First-principles data

- CaSnC4N4S4 in C2: PET-OMAD-S (machine-learned potential) GH 15.32 GPa, E_VRH 39.05 GPa, Poisson's ratio from the Hill-averaged bulk and shear moduli 0.274, polycrystalline longitudinal sound velocity 4.257 km s⁻¹, isotropic aggregate VS 2.374 km s⁻¹, elastic Debye temperature θD 305.7 K
- Sr4BiTe2Br in I4/mmm: PET-OMat-S (machine-learned potential) GH 17.19 GPa, E_VRH 42.69 GPa, C11 68.96 GPa, C12 10.60 GPa, C13 10.31 GPa, C33 49.94 GPa
- RbPdO6Br in P312: LDA GH 31.08 GPa, E_VRH 80.92 GPa, C11 180.2 GPa, C12 86.20 GPa, C13 26.81 GPa
- BaO (barium oxide) in P6_3/mmc: PBEsol GH 14.65 GPa, E_VRH 40.78 GPa, C11 77.14 GPa, C12 67.62 GPa, C13 40.37 GPa [experimental value: BaO (Fm-3m): shear modulus 36 GPa (298 K)]
- AlSiP in R3m: PET-OMAD-S (machine-learned potential) GH 44.19 GPa, E_VRH 112.8 GPa, C11 147.0 GPa, C12 57.13 GPa, C13 45.22 GPa, C33 166.4 GPa
- Ba2MgInAl6 intermetallic in C222: PET-OMat-S (machine-learned potential) GH 30.51 GPa, E_VRH 74.57 GPa, highest phonon frequency at q = 0 for the cell used in the calculation 306.6 cm⁻¹, mixing energy relative to BaMgAl3 and BaInAl3 in the I-4m2 structure -5.475 meV per atom, Poisson's ratio from the Hill-averaged bulk and shear moduli 0.222, polycrystalline longitudinal sound velocity 4.757 km s⁻¹
- YHfB4 (yttrium hafnium boride) in P6/mmm: PET-OMat-S (machine-learned potential) GH 198.8 GPa, E_VRH 445.9 GPa, C11 473.8 GPa, C12 27.68 GPa, C13 97.51 GPa, C33 376.2 GPa
- Te4Sb3AsBr4 in Cm: PET-MAD-S 1.6+D3(BJ) (machine-learned potential) GH 9.45 GPa, E_VRH 24.02 GPa, Poisson's ratio from the Hill-averaged bulk and shear moduli 0.271
- CsGaSe2 (cesium gallium selenide) in C2/c: PET-OMat-S+D3(BJ) (machine-learned potential) GH 7.23 GPa, E_VRH 18.62 GPa, Poisson's ratio from the Hill-averaged bulk and shear moduli 0.287, polycrystalline longitudinal sound velocity 2.338 km s⁻¹, isotropic aggregate VS 1.277 km s⁻¹, elastic Debye temperature θD 131.2 K
- CaRhN (calcium rhodium nitride) in P4/mmm: PET-MAD-S 1.6 (machine-learned potential) GH 40.97 GPa, E_VRH 108.9 GPa, C11 84.26 GPa, C12 73.44 GPa, C13 68.40 GPa, C33 617.6 GPa
- MgSc2SnN4 (magnesium scandium tin nitride) in I-42m: PET-OMat-S+D3(BJ) (machine-learned potential) GH 48.17 GPa, E_VRH 128.8 GPa, C11 166.5 GPa, C12 113.7 GPa, C13 111.3 GPa, C33 175.2 GPa
- ZrVInC in P-3m1: PET-OMAD-S (machine-learned potential) GH 77.18 GPa, E_VRH 192.2 GPa, C11 229.8 GPa, C12 73.30 GPa, C13 75.89 GPa, C33 222.7 GPa